| Compound | Space group | Functional | Remark | Net magnetic moment [μB per atom] | measured |
|---|---|---|---|---|---|
| Y2V2O7 | P-1 | r2SCAN+U | the magnetic order is undecided | 0.2 | - |
| RuAl2 | Fddd | r2SCAN | - | 0.0 | - |
| Cu2SnS3 | #9 | r2SCAN+rVV10 | - | 0.0 | - |
| Hf6Co23 | Fm-3m | r2SCAN | - | 1.2 | saturation moment per atom 0.523 μB (Th6Mn23 type) |
| ZrTi3C2 | P-3m1 | revTPSS | - | 0.0 | - |
| CuZn2GaTe4 | #121 | HSE06+D3 | - | 0.0 | - |
| La2MgNiO6 | #148 | r2SCAN+U | - | 0.0 | - |
| SrVO3 | #127 | r2SCAN+U | - | 0.0 | - |